[r²SCAN+rVV10] borophosphosilicate glass (Si₂₈B₆P₄O₇₅, B:P:Si = 3:2:14), one NO molecule, most stable site in a single supercell, center 3.1 Å from the nearest unperturbed host atom, shortest guest–host distance d(N–O) = 2.92 Å, static (remark: the glass is a bond-switching model; the search can miss sites where the gas takes an electron or reacts): Bader charge of the molecule = -0.01 e, share of the free molecule's spin that stays on it = 0.97, bond length in the molecule = 1.164 Å, largest displacement of an atom of the glass = 0.03 Å, strain energy of the glass = 0.00 eV